Computed values

According to r2SCAN, WNbMo2 [Fm-3m] has a theoretical electronic band gap of 0.00 eV.

At the PBEsol level, SnGeSiS<sub>6</sub> [#3] shows a theoretical electronic band gap of 1.08 eV.

According to HSE06@PBE, ordered Mg<sub>0.5</sub>Zn<sub>0.5</sub>Te [#115] (+1% biaxial strain in the (001) plane) has a theoretical electronic band gap of 2.34 eV.

According to HSE06, Y<sub>2</sub>Se<sub>2</sub>Te [#119] (at 6 GPa) (remark: doubtful: the step to a band edge, which was taken from another method's bands, may not hold here) has a theoretical electronic band gap of 0.63 eV.